Calculated properties

Calculations on the reaction 1/2 Br2(g) → Br(surface) on Pt(111) surface carrying 15.0 adsorbed bromine atoms per nm², with no termination before adsorption (simulation cell with a 0.80 nm² cross-section parallel to the surface) with rev-vdW-DF2//r2SCAN+rVV10 (remark: r2SCAN+rVV10 missed its lab check; a rebuilt layer, which a real surface needn't reach; r2SCAN+rVV10's magnetism here may be an artefact) yield a coverage-averaged reaction energy, 0 → this coverage of -0.91 eV and a coverage-averaged reaction energy, 11.2 nm⁻² → this coverage of -0.57 eV.

With ωB97M-V//ωB97X-D3(BJ), we obtain for the gas-phase dissociative electron attachment e⁻ + AlPhCl → AlPh⁻ + Cl (remark: not checked against measurements) a thermodynamic threshold (T = 0 K) of 3.35 eV.

With ωB97M-V without VV10//ωB97X-D3(BJ), we obtain for gaseous LaCp2 (name: bis(cyclopentadienyl)lanthanum) a net dipole moment of 2.87 D.

With PBE0-D3(BJ)//ωB97X-D3(BJ), we obtain for the gas-phase dissociation In(allyl)Me → In(allyl) + CH3 (remark: not checked against measurements; a structure keeps a stray imaginary mode) a bond dissociation energy D_0 of 0.84 eV.

With HSE06 (relaxed in HSE06), we obtain for oxygen interstitial in low-density a-InGaZnO4 with a density of 5.24 g cm⁻³ (incorporated as peroxide when the defect charge is 0, one O forming bonds of 2.18 and 2.21 Å to In, the other of 1.96 Å to Ga and 2.22 Å to In) (remark: a learned potential made the glass; not checked against measurements, and a related check on crystals missed; one site in one model; a lower form of another sort isn't counted) an acceptor level (0/-) below Ec of 0.92 eV, a double acceptor level (-/2-) below Ec of 1.84 eV, an acceptor level (0/-) above Ev of 1.71 eV and a double acceptor level (-/2-) above Ev of 0.79 eV.

With rev-vdW-DF2//r2SCAN+rVV10, we obtain for the removal of one surface atom as GeH2(g) on Si0.5Ge0.5(100)-(2×1), one H per dimer atom, with 4.9 HCl nm⁻² adsorbed (simulation cell with a 1.23 nm² cross-section parallel to the surface) (remark: not checked against measurements; a rebuilt layer, which a real surface needn't reach; an upper bound; one random arrangement of the alloy) a lowest removal energy found among the sites, with any ligands supplied by the surface of 3.11 eV.

With r²SCAN, we obtain for a Ga atom (bonded to 4 O; 3.06 Å from the defect) (the lower in coupling of 2 such) at interstitial H (charge +1; as a hydroxyl; nearest metals Ga at 2.4 Å, Ga at 2.4 Å, Zn at 2.4 Å, Ga at 2.7 Å and Zn at 2.8 Å) in amorphous indium gallium zinc oxide with an atomic ratio of In:Ga:Zn = 1:2:1 (remark: such values missed their lab check; a learned potential made the glass) a gallium-71 quadrupolar coupling C_Q of 11.8 MHz and a η (EFG) of 0.81.

Calculations on the reaction C4H9S* → C4H9* + S* at a full inhibitor layer of butanethiol (bound by BuSH → C4H9S* + ½ H2; 6.1 per nm²) on bare Cu(111) (1.48 nm² cell) with transition-state theory on rev-vdW-DF2//r2SCAN+rVV10 (remark: r2SCAN+rVV10 missed its lab check on layers' densities and losses) yield a log10 of the forward rate constant in s⁻¹ at 250 °C of -0.5.

Calculations on cluster of 4 Cu atoms on Ir(111) (most favorable adsorption geometry found, cluster unreacted with the surface) with PBEsol (remark: the same calculation in r2SCAN+rVV10 missed its lab check) yield a binding energy per atom relative to isolated adatoms (positive = bound) of 0.23 eV, an E_detach (one atom to an isolated adatom) of 0.34 eV, a formation energy per atom relative to the bulk metal of 0.26 eV, a cluster binding energy per atom with respect to atoms in vacuum (> 0 if bound) of 3.82 eV and an E_2 + E_2 − EN (adsorbed clusters, N the total number of atoms) of 0.60 eV.

With r²SCAN, we obtain for Hf-doped wurtzite Al0.75Sc0.25N with Hf on 6.25% of cation sites and charge-compensating vacancies on 2.08% of cation sites ((0001) growth plane, -2% biaxial strain, disorder represented by a single quasi-random Al32Sc12Hf3N48 supercell) (remark: not checked against measurements) an open-circuit LA velocity along c, vL^D of 8.45 km/s.

With r²SCAN, we obtain for a free-standing (001) slab, 1.07 nm thick, of TiSi2 in Fddd (5-atomic-layer slab with an ordered overlayer of 5.1 H atoms per nm² adsorbed on its upper surface, axes chosen so that a < b < c) (remark: not checked against measurements; for the clean film: magnetic here, unlike the bulk, perhaps spuriously) a [E(slab + n H) − E(slab) − (n/2) E(H2)]/n without ZPE of -0.13 eV.

Calculations on an interstitial O2 molecule in amorphous In-Ga oxide (In:Ga = 2:1) (Fermi level at the conduction band minimum, against O2 gas) with HSE06 (relaxed in HSE06) (remark: a learned potential made the glass; not checked against measurements, and a related check on crystals missed; without dispersion) yield a SD of E_f over sites next to voids (q = 0) of 0.63 eV, a SD of E_f over sites next to voids (q = -1) of 0.49 eV and a SD of E_f over sites next to voids (q = -2) of 0.64 eV.